Compound	Symmetry	System	Theory	Total calcium spin population [electrons]	Total gallium spin population [electrons]	Total indium spin population [electrons]	Total oxygen spin population [electrons]
beta-Ga2O3	C2/m	Ca on Ga's site next to In on Ga's site, charge +1, spin 1, on the Ga site with 6 O at a mean 2.00 Å and the Ga site with 6 O at a mean 2.00 Å, about C1 symmetry	PBEsol on HSE06 geometries	-0.01	-0.03	0.00	2.03